Crystal; Space group; System; Functional; Remark; Result
MnGe2SeTe2; Immm, No. 71; -; TM; not the ground state; largest spin moment on one atom 4.294 μB
Na2LiTiCl6; P-3m1, No. 164; -; DFT-PBEsol; -; largest spin moment on one atom 0.820 μB
C7H7Cl2CuN7; P-1, No. 2; under 1.5 GPa pressure; rVV10; doubtful: the cell isn't fully relaxed; largest spin moment on one atom 0.530 μB
SrBiFeNbO6; R3; -; PBEsol+SOC; -; "largest spin moment on one atom 3.557 μB; largest orbital moment on one atom, in size 0.040 μB"